Calculated properties

r2SCAN+rVV10 run on monoclinic VTa2Se6 (C2/m), no spin finished: ρ = 7.44 g/cm3, atomisation energy per atom = 5.08 eV atom⁻¹, DOS at EF = 0.53 per eV per atom
r2SCAN+U run on monoclinic SnFe6ZnCa8Si16O48 (C2) finished: ρ = 3.71 g/cm3, ΔE vs. competing phases = 29 meV atom⁻¹
r2SCAN+U run on Cu2Mn3O8 (C2/m) finished: ρ = 5.32 g/cm3, ΔE vs. competing phases = 12 meV atom⁻¹; vs experiment: density = 5.23 g/cm³ (monoclinic, single crystal, directly measured density, not X-ray)
r2SCAN+rVV10 run on rhombohedral InAsTe3 (R3m) finished: ρ = 6.37 g/cm3, ΔE vs. competing phases = 42 meV atom⁻¹, atomisation energy per atom = 2.80 eV atom⁻¹